Calculated properties

CaBi2F8 in I4/mmm, tetragonal was studied in PBEsol, where its arithmetic mean of the Voigt and Reuss shear moduli equals 25.26 GPa, its Hill-averaged Young's modulus equals 67.05 GPa, its elastic stiffness constant C11 equals 106.2 GPa, its elastic stiffness constant C12 equals 67.82 GPa and its elastic stiffness constant C13 equals 35.01 GPa.

Measurements on ScCuO2 (phase not stated) find an optical gap of 3.3 eV. hexagonal delafossite ScCuO2 was studied in LDA, where its computed maximum gap around the Fermi energy equals 2.304 eV and its computed HOMO-LUMO energy gap ΔEHL equals 2.304 eV.